MgNiO2 (No. 47) by DFT-PBEsol => K0 189 GPa
Y3LiAl2 (No. 123) by PET-MAD-S 1.6 (machine-learned potential) => K0 43 GPa